First-principles data

PBEsol predicts that Si substituting for P in CsGaP (Immm) (1 in 10) has a substitution energy of 1.59 eV.
r2SCAN gives a gold-on-platinum substitution (site 1 of 4) in V-Pt-Ag compound V₂Pt₉Ag (P4/mmm) (1/18 substitution) a substitution energy of 0.03 eV.